Computed values

We ran r2SCAN on HSE06 geometries on a nearest-neighbor Zr_Si–K_i pair in quartz (O2Si) [P3_221] (charge 0, spin 1/2, about C1 symmetry, nucleus: Si with 4 O at 1.58 to 1.63 Å, 3.23 Å from the atom with the most spin) (remark: this charge is never the stable one) and found that its Voronoi atomic spin population ρ is 0.004 electrons.